[PET-OMAD-S (machine-learned potential)] GaAlNP (space group P3m1) (remark: without LO-TO splitting): highest Γ-point phonon frequency = 656 cm-1
[SevenNet-l3i5 (machine-learned potential)] LaBiAl₂O₆ (space group I4̄2m) (remark: without LO-TO splitting): highest Γ-point phonon frequency = 717 cm-1
[rev-vdW-DF2] GeSnS₂ (space group P4mm) (remark: without LO-TO splitting): highest Γ-point phonon frequency = 204 cm-1
[PET-OMat-S (machine-learned potential)] InGaZnO₄ (space group R3m) (remark: without LO-TO splitting): highest Γ-point phonon frequency = 601 cm-1